monoclinic ScOF in P21/c, (100) surface, ending in F over Sc, from the bulk band edges
functional: HSE06 hybrid DFT
EA: 2.25 eV

Mg4TeSe2S in P-4m2, (001) surface, ending in half a plane of Te over Mg, from the bulk band edges
functional: r²SCAN+rVV10
EA: 4.64 eV

La4Ga2O9 in P21/c, (011) surface, ending in O over O and 2 Ga, from the bulk band edges
functional: r2SCAN meta-GGA
EA: 1.39 eV

Cu$_2$InAlSe$_3$S in #1, (01$\bar{1}$)-oriented surface, Cu-terminated, with S beneath, from the bulk band edges
functional: HSE06 hybrid DFT
EA: 4.37 eV